Calculated properties

r2SCAN+SOC gives the tantalum niobium nitride TaNb7N12 in #6 (remark: doubtful: it includes the strain energy of another functional's geometry) an energy relative to the composition-weighted average of Ta2N3 and Nb2N3 in their Pnma forms of -1.190 meV atom⁻¹.
GAM predicts that Ta3Nb5N12 in Pm (remark: doubtful: it includes the strain energy of another functional's geometry) has an energy relative to the composition-weighted average of Ta2N3 and Nb2N3 in their Pnma forms of -6.677 meV atom⁻¹.